First-principles data

stibnite Sb2S3 (space group Pnma), Cr on Sb's site, on the 4c site with 5 S neighbours at a mean 2.70 Å
functional: r2SCAN+rVV10
remark: this charge state isn't settled
shortest Cr–S separation, defect charge +3: 2.04 angstrom
Cr off-site displacement, q = +3: 0.82 angstrom